Calculated properties

TaWReP3 [Cm, #8]
functional: DFT-r2SCAN
⟨d⟩ from the Re site to its 6 NNs: 2.463 angstrom

NbReS2Se2 [Cm, #8]
functional: PBE+D3(BJ)
⟨d⟩ from the Re site to its 6 NNs: 2.459 angstrom